Calculated properties

* the gas-phase reaction ScBr → Sc + Br: PBE0-D3(BJ) (remark: a ground state's spin is unsure) Sc-Br distance to the leaving ligand in the reactant 2.406 Å, total Wiberg-Mayer bond order to the leaving ligand 1.03, relaxed force constant of the bond that breaks 173 N/m, Bader charge on the leaving ligand in the reactant -0.70 e, electronic dissociation energy to unrelaxed fragments 399 kJ/mol